Computed values

At the PBEsol on HSE06 geometries level, an O vacancy with added H (charge +3; 3.0 Å into the amorphous InGaZnO4 from the interface; nearest its centre are H at 0.0 Å, O at 1.0 Å and Zn at 2.4 Å) in a stack of amorphous SiO2 film on amorphous InGaZnO4 (remark: atoms' shifts narrowly missed their lab check; one small model of the interface; includes a wider rearrangement of the stack; an unsure alignment; atoms move off their sites; the passivant doesn't stay bonded at the defect) shows an initial-state O 1s XPS shift produced by the defect at a single atomic site 1.0 Å from its center of 0.99 eV, an initial-state Zn 2p XPS shift produced by the defect at a single atomic site 2.4 Å from its center of 0.12 eV, an initial-state Zn 2p XPS shift produced by the defect at a single atomic site 2.5 Å from its center of 0.48 eV, an initial-state O 1s XPS shift produced by the defect at a single atomic site 2.6 Å from its center of 0.24 eV, an initial-state In 3d XPS shift produced by the defect at a single atomic site 2.7 Å from its center of 0.92 eV and a defect-induced initial-state O 1s binding-energy shift for one atom 3.0 Å from the defect center (3rd highest value among 3 site types at that distance) of -0.60 eV.
According to PBEsol on HSE06 geometries, an O vacancy (charge 0; 3.0 Å into the amorphous Al2O3 from the interface; nearest its centre are Al at 1.6 Å, Al at 1.8 Å and Al at 2.1 Å) in a stack of amorphous ZrO2 on amorphous Al2O3 (remark: atoms' shifts narrowly missed their lab check; one small model of the interface) has an initial-state O 1s XPS shift produced by the defect at a single atomic site 2.7 Å from its center of -0.05 eV, a defect-induced O 1s core-level binding energy shift (initial-state approximation, single atom at 2.8 Å from the defect centre, lower-valued of 2 groups there) of -0.27 eV, an initial-state O 1s core-electron binding energy shift (ΔCEBE) induced by the defect on one atom lying 2.8 Å from its centre, the higher in value of 2 classes at that radius of 0.15 eV, an initial-state Al 2p XPS shift produced by the defect at a single atomic site 2.9 Å from its center of -0.02 eV, an initial-state O 1s XPS shift produced by the defect at a single atomic site 2.9 Å from its center of -0.12 eV and an initial-state Al 2p XPS shift produced by the defect at a single atomic site 3.0 Å from its center of -0.11 eV.
According to PBEsol on HSE06 geometries, an O vacancy (charge 0; 3.0 Å into the amorphous SiO2 from the interface; nearest its centre are Si at 1.3 Å, Si at 1.4 Å and O at 2.4 Å) in a stack of SiO2 on Si0.5Ge0.5(001) biaxially strained to the Si lattice constant (remark: atoms' shifts narrowly missed their lab check; one small model of the interface; the alloy is an ordered stand-in) has an initial-state O 1s XPS shift produced by the defect at a single atomic site 3.4 Å from its center of 0.02 eV, an initial-state Si 2p XPS shift produced by the defect at a single atomic site 3.6 Å from its center of -0.01 eV, an initial-state contribution to the defect-induced O 1s binding-energy shift ΔEB, averaged over 2 atoms at a distance of 3.6 Å from the defect center of -0.03 eV, an initial-state Si 2p XPS shift produced by the defect at a single atomic site 3.7 Å from its center of 0.04 eV, a defect-induced Si 2p core-level binding energy shift (initial-state approximation, single atom at 3.9 Å from the defect centre, lower-valued of 2 groups there) of 0.01 eV and an initial-state Si 2p core-electron binding energy shift (ΔCEBE) induced by the defect on one atom lying 3.9 Å from its centre, the higher in value of 2 classes at that radius of 0.08 eV.
According to PBEsol on HSE06 geometries, a regular C-C bond with added 2 F (charge -2; 0.2 Å into the amorphous SiO2 from the interface at the Si face (0001) of 4H-SiC; nearest its centre are H at 0.6 Å, C at 1.2 Å and F at 1.4 Å) in a stack of model 4 of SiO2 on polar 4H-SiC surfaces (remark: atoms' shifts narrowly missed their lab check; one small model of the interface; the passivant doesn't stay bonded at the defect) has an initial-state O 1s XPS shift produced by the defect at a single atomic site 5.1 Å from its center of -1.86 eV.
According to PBEsol on HSE06 geometries, an O vacancy with added S (charge 0; 1.6 Å into the amorphous InGaZnO4 from the interface; nearest its centre are S at 0.0 Å, Ga at 2.3 Å and In at 2.5 Å) in a stack of amorphous Al2O3 film on amorphous InGaZnO4 (remark: atoms' shifts narrowly missed their lab check; one small model of the interface) has an initial-state O 1s XPS shift produced by the defect at a single atomic site 3.4 Å from its center of 0.21 eV, an initial-state Zn 2p XPS shift produced by the defect at a single atomic site 3.5 Å from its center of 0.12 eV and an initial-state Al 2p XPS shift produced by the defect at a single atomic site 3.5 Å from its center of 0.14 eV.
At the PBEsol on HSE06 geometries level, an O vacancy (charge +2; 3.2 Å into the amorphous HfO2 from the interface; nearest its centre are Hf at 2.3 Å, Hf at 2.4 Å and O at 2.5 Å) in a stack of HfO2 on Si(001) (remark: atoms' shifts narrowly missed their lab check; one small model of the interface) shows a defect-induced O 1s BE shift without final-state effects (one atom 2.8 Å from the defect center, 2nd highest signed value of the 3 site types there) of 0.59 eV, a change in O 1s binding energy on introducing the defect (initial-state model, single-atom value, highest among 3 kinds of site 2.8 Å from the defect centre) of 0.76 eV, an initial-state O 1s XPS shift produced by the defect at a single atomic site 2.9 Å from its center of 0.62 eV, an initial-state O 1s XPS shift produced by the defect at a single atomic site 3.0 Å from its center of 0.58 eV, an initial-state O 1s XPS shift produced by the defect at a single atomic site 3.1 Å from its center of 0.38 eV and a defect-induced O 1s core-level binding energy shift (initial-state approximation, single atom at 3.2 Å from the defect centre, lower-valued of 2 groups there) of 0.46 eV.
At the PBEsol on HSE06 geometries level, a Si dangling bond (backed by two Si and one O) with P in place of the Si (charge 0; 0.5 Å into the Si from the interface; nearest its centre are P at 0.0 Å, O at 1.6 Å and Si at 2.3 Å) in a stack of Al2O3 on Si(001) (remark: atoms' shifts narrowly missed their lab check; one small model of the interface) shows an initial-state O 1s XPS shift produced by the defect at a single atomic site 1.6 Å from its center of 0.35 eV, an initial-state contribution to the defect-induced Si 2p binding-energy shift ΔEB, averaged over 2 atoms at a distance of 2.3 Å from the defect center of 0.33 eV, an initial-state O 1s XPS shift produced by the defect at a single atomic site 3.2 Å from its center of -0.06 eV, an initial-state Si 2p XPS shift produced by the defect at a single atomic site 3.3 Å from its center of 0.08 eV, an initial-state Al 2p XPS shift produced by the defect at a single atomic site 3.3 Å from its center of -0.04 eV and an initial-state O 1s XPS shift produced by the defect at a single atomic site 3.3 Å from its center of -0.04 eV.
At the PBEsol on HSE06 geometries level, an O vacancy (charge -2; 5.6 Å into the amorphous Hf0.5Zr0.5O2 from the interface; nearest its centre are Zr at 1.9 Å, Zr at 2.1 Å and O at 2.2 Å) in a stack of amorphous Hf0.5Zr0.5O2 on amorphous SiO2 (remark: atoms' shifts narrowly missed their lab check; one small model of the interface; includes a wider rearrangement of the stack) shows an initial-state O 1s core-electron binding energy shift (ΔCEBE) induced by the defect on one atom lying 2.7 Å from its centre, the higher in value of 2 classes at that radius of -0.27 eV, a defect-induced O 1s core-level binding energy shift (initial-state approximation, single atom at 2.9 Å from the defect centre, lower-valued of 2 groups there) of -0.34 eV, an initial-state O 1s core-electron binding energy shift (ΔCEBE) induced by the defect on one atom lying 2.9 Å from its centre, the higher in value of 2 classes at that radius of 0.06 eV, an initial-state O 1s XPS shift produced by the defect at a single atomic site 3.1 Å from its center of -0.31 eV, an initial-state O 1s XPS shift produced by the defect at a single atomic site 3.2 Å from its center of -0.24 eV and a defect-induced O 1s core-level binding energy shift (initial-state approximation, single atom at 3.6 Å from the defect centre, lower-valued of 2 groups there) of -0.33 eV.